Computed values

Task: estimate the r2SCAN+rVV10 shifted to the HSE06 gap result for Rb2K2ZnSb2 (R-3m, No. 166).
Answer: ordinary-ray index of refraction at a wavelength of 589 nm 2.58 and refractive index at 589 nm for light polarized along c 3.60

Q: What does r2SCAN shifted to the HSE06 gap give for K2La2IrO7 (R-3c, No. 167)?
A: The ordinary-ray index of refraction at a wavelength of 589 nm is 2.55 and the refractive index at 589 nm for light polarized along c is 2.34.

Q: What does r2SCAN shifted to the HSE06 gap give for lithium calcium borate (Pbca, No. 61)?
A: The real part of the refractive index for E ∥ a at 589 nm is 1.68, the refractive index n along [010] at λ = 589 nm is 1.72 and the refractive index at 589 nm for light polarized along c is 1.67.

Task: estimate the r2SCAN shifted to the HSE06 gap result for K3Y3TcO8 (R-3m).
Answer: ordinary-ray index of refraction at a wavelength of 589 nm 1.91 and refractive index at 589 nm for light polarized along c 1.78

Task: estimate the r2SCAN+rVV10 shifted to the HSE06 gap result for C25H25BrO5 (P1).
Answer: n(589 nm) at 47° from c 1.62, n(589 nm, E nearly ⊥ ac) 1.77 and refractive index for 589 nm light polarised at an angle of 32° to the a-axis 1.84

Q: What does r2SCAN shifted to the HSE06 gap + SOC give for Na2USe4 (Cmmm)?
A: The real part of the refractive index for E ∥ a at 589 nm is 2.42, the refractive index n along [010] at λ = 589 nm is 2.98 and the refractive index at 589 nm for light polarized along c is 3.42.

Q: What does r2SCAN shifted to the HSE06 gap give for Ba3CaNp2O9 (C2/m, No. 12)?
A: The refractive index for 589 nm light polarised at an angle of 15° to the a-axis is 2.02, the refractive index n along [010] at λ = 589 nm is 2.03 and the n(589 nm) at 15° from c is 2.04.

Q: What does r2SCAN+rVV10 shifted to the HSE06 gap give for CsLi2Br3 (Immm, No. 71)?
A: The real part of the refractive index for E ∥ a at 589 nm is 1.76, the refractive index n along [010] at λ = 589 nm is 1.77 and the refractive index at 589 nm for light polarized along c is 1.75.

Q: What does r2SCAN+rVV10 shifted to the HSE06 gap give for Rb2PbPuS4 (P2/m, No. 10)?
A: The refractive index n along [010] at λ = 589 nm is 2.33, the n(589 nm) at 43° from c is 2.38 and the refractive index for 589 nm light polarised at an angle of 25° to the a-axis is 2.64.

Task: estimate the r2SCAN shifted to the HSE06 gap result for La3Re2O10 (C2/m, No. 12).
Answer: n(589 nm) at 39° from c 2.47, index of refraction at 11° to the b-axis for a wavelength of 589 nm 2.01 and refractive index for 589 nm light polarised at an angle of 18° to the a-axis 2.23

Q: What does r2SCAN shifted to the HSE06 gap give for Tl2AgPu3O12 (C2/m)?
A: The refractive index for 589 nm light polarised at an angle of 9° to the a-axis is 2.52, the refractive index n along [010] at λ = 589 nm is 2.75 and the refractive index n for 589 nm light polarised almost normal to the a–b plane is 2.90.

Q: What does r2SCAN+rVV10 shifted to the HSE06 gap give for BaGd2Se4 (Pnma, No. 62)?
A: The real part of the refractive index for E ∥ a at 589 nm is 2.66, the refractive index n along [010] at λ = 589 nm is 2.75 and the refractive index at 589 nm for light polarized along c is 2.73.

Task: estimate the r2SCAN shifted to the HSE06 gap result for Mg30AlSnO32 (P4/mmm).
Answer: ordinary-ray index of refraction at a wavelength of 589 nm 1.84 and refractive index at 589 nm for light polarized along c 1.83

Q: What does r2SCAN+rVV10 shifted to the HSE06 gap give for LiCa2ScTe4 (P2/m, No. 10)?
A: The n(589 nm) at 45° from c is 3.04, the refractive index n along [010] at λ = 589 nm is 3.07 and the refractive index for 589 nm light polarised at an angle of 26° to the a-axis is 3.39.

Q: What does r2SCAN+U shifted to the HSE06 gap give for cerium(III) formate (R3m, No. 160)?
A: The ordinary-ray index of refraction at a wavelength of 589 nm is 1.68 and the refractive index at 589 nm for light polarized along c is 1.66.

Q: What does r2SCAN+U shifted to the HSE06 gap give for Nb3Mo(PO4)6 (R3)?
A: The ordinary-ray index of refraction at a wavelength of 589 nm is 1.92 and the refractive index at 589 nm for light polarized along c is 1.81.